First-principles data

TiN on nitride planes Al·Al·Al·Al·Al·Al·Al·Al·Al on GaN at +0% strain, In in channel plane 3 / LDA (remark: planes in order from the GaN) / sheet density: 19.7 10¹²/cm² / mean barrier height: 2.02 eV / least buckling of a nitride plane: 0.55 Å / depth of the electron gas: 5.48 Å / subband splitting: 0.964 eV
NbN on nitride planes Al·Al·Al·Al·Al·Ga·Ga·Ga·Ga on GaN at +0% strain, In in channel plane 2 / PBE (remark: planes in order from the GaN) / sheet density: 12.1 10¹²/cm² / mean barrier height: 1.28 eV / least buckling of a nitride plane: 0.58 Å / depth of the electron gas: 3.90 Å